Calculated properties

HfPd2Cu (space group I4/mmm), (100) surface, 3.9 Å film / HISS+SOC (remark: doubtful: it includes the strain energy of another functional's geometry) / surface energy: 2.01 J/m2